Formula, Space group, Theory, Alloy formation enthalpy from the R3 parent compounds K₂BeGeCl₆ and Na₂BeGeCl₆ [meV/atom]
KNaBeGeCl₆, R3, HSE06, 5.692